Calculated properties

crystal; space group; theory; result
RbW₃Cl₉; P3̄, No. 147; r2SCAN+U; magnetic moment 0.00 μB per atom
TiAuIn; P6₃/mmc, No. 194; r²SCAN; "5p-projected electron count per In site in the occupied bands 2.6; In 5p-band center vs. EF (occupied states) -3.40 eV"
ScMgPtZn; F4̄3m, No. 216; r²SCAN; "reflectivity at 450 nm 36 %; reflectivity at 550 nm 37 %; reflectivity at 633 nm 64 %; reflectivity at 650 nm 68 %"
Sc3AgO; Pm-3m; r²SCAN; "electric field gradient (EFG) Vzz at scandium nuclei -0.69 ×10²¹ V/m²; (Vxx − Vyy)/Vzz at the Sc site 0.00; Sc quadrupolar coupling magnitude 3.68 MHz; highest NQR transition frequency for Sc 0.789 MHz; electric field gradient (EFG) Vzz at silver nuclei 0.00 ×10²¹ V/m²; electric field gradient (EFG) Vzz at oxygen nuclei 0.00 ×10²¹ V/m²"
ZnTa₂O₆; P4₂/mnm, No. 136; r²SCAN; "⟨q_Bader⟩(Zn) 1.44 e; ⟨q_Bader⟩(Ta) 3.06 e; ⟨q_Bader⟩(O) -1.26 e"
CrMn2Ru; P4/mmm; r²SCAN; "real dielectric function ε1(633 nm) 7.4; ε2 at 633 nm 18"
YMnF7; P21/c; r2SCAN+U; "⟨q_Bader⟩(Y) 2.45 e; ⟨q_Bader⟩(Mn) 2.32 e; ⟨q_Bader⟩(F) -0.68 e"
AgMg2WO6; P1; r²SCAN; "magnitude of the Ag spin magnetic moment with spin-orbit coupling 0.40 μB; net spin magnetic moment including spin–orbit interaction 0.99 μB per formula unit"
MoCrCo₂; Fm3̄m, No. 225; r²SCAN; "Curie point 785 K; mean-field transition temperature TMF 1100 K; asymptotic Curie temperature 1100 K; bandwidth of the spin-wave dispersion 418 meV"
LuAuIn; P6̄2m, No. 189; r²SCAN; ρλ along the worst axis 65.3 ×10⁻¹⁶ Ω m²
Ta₂V₄Ge₃N₃; C2/c, No. 15; r²SCAN; magnitude of the V spin magnetic moment with spin-orbit coupling 0.94 μB
Sr₂Ir₃ZnGa₄; P4̄m2, No. 115; r²SCAN; mean atomic volume 19.2 Å³/atom